Task: estimate the LDA result for a neutral V_{Ge} center (site 1 of 3) in SnGe₅Te₆ [Pm, monoclinic] (24-atom cell, from the pure elements) (remark: doubtful).
Answer: formation enthalpy 0.6 eV

Q: What does PBEsol give for CoTi₂Ge₂ [P4/mbm, tetragonal]?
A: The E_form is -0.6 eV/atom.